DFT results

- CsSbN₂ in Pbca: r²SCAN+rVV10 total magnetic moment per atom 0.00 μB per atom
- LaAgSb₂ in P4/nmm: r²SCAN total magnetic moment per atom 0.00 μB per atom
- BeAs2O6 in C2: HSE total magnetic moment per atom 0.00 μB per atom
- RbHfReN4 in R-3m: r²SCAN+rVV10 total magnetic moment per atom 0.00 μB per atom
- TiNi₁₂Zn₃ in Im3̄m: r²SCAN total magnetic moment per atom 0.27 μB per atom
- TiMoAl₂ in I4/mmm: r²SCAN total magnetic moment per atom 0.00 μB per atom
- RbErS2 in R-3m: r²SCAN (remark: 4f moments left out) total magnetic moment per atom 0.00 μB per atom
- Rb₄Ge₁₂Si₁₁ in Pm3̄n: r²SCAN+rVV10 total magnetic moment per atom 0.00 μB per atom
- KY₄Ge₅ in Cmcm: r²SCAN total magnetic moment per atom 0.00 μB per atom
- LiMgCd₄Zn₅InS₁₂ in P2/m: r²SCAN+rVV10 total magnetic moment per atom 0.00 μB per atom
- cubic perovskite strontium manganite: r²SCAN total magnetic moment per atom 0.00 μB per atom
- Tl₃O(BrO₄) in P2₁: r²SCAN total magnetic moment per atom 0.00 μB per atom